Calculated properties

- VWPd6 (space group P-6m2): DFT (r2SCAN) N(EF) 0.51 per eV per atom
- C20H22N2O10S2Zn (space group C2/m): hybrid DFT (HSE06) calculated Eg 3.62 eV
- YAuGeTe3 (space group Cmcm): r2SCAN+rVV10 DOS at EF with SOC 0.13 per eV per atom
- BaSc4O6 (space group Cmcm): DFT (r2SCAN) interband ε2 at 0.5 eV 16, interband ε2 at 0.75 eV 10, interband ε2 at 1 eV 12, interband ε2 at 1.25 eV 6.6, interband ε2 at 1.5 eV 3.4, interband ε2 at 2 eV 1.8
- C8H8N8O7 (space group P-1): r2SCAN+rVV10 2p-projected electron count per N site in the occupied bands 2.7, N 2p-band center vs. VBM (occupied states) -5.97 eV
- Fe(BC4N4)2·2H2O (space group I-42d): r2SCAN+rVV10 magnitude of CQ(H) 0.227 MHz, frequency of the uppermost H NQR line 0.179 MHz
- AgBiSCl2 (space group Cmcm): DFT (r2SCAN) mh* along b 0.77 mₑ, mh* (∥ c) 0.94 mₑ, mh* along a 3.4 mₑ
- MnCo3Sb12 (space group R-3): DFT (r2SCAN) principal EFG component Vzz at the Mn site 0.13 ×10²¹ V/m², electric field gradient asymmetry η at the manganese nucleus 0.00, magnitude of CQ(Mn) 1.01 MHz, frequency of the uppermost Mn NQR line 0.304 MHz, principal EFG component Vzz at the Co site -1.63 ×10²¹ V/m², electric field gradient asymmetry η at the cobalt nucleus 0.69
- Cr3Fe (space group Pm-3n): DFT (r2SCAN) μ_0M_s 0.47 T, degree of spin polarisation at the Fermi energy 14 %
- Ga2(TeO3)3·3H2O (space group R3c): DFT (r2SCAN) CBM effective mass 2.10 mₑ
- C20H24CuN18O8 (space group P-1): r2SCAN+rVV10 depth of the other spin channel's band edge below the valence band maximum 0.35 eV, spin splitting between the conduction band edges 1.90 eV
- Ag2ZrF6 (space group P21/c): DFT (r2SCAN) CBM effective mass 0.62 mₑ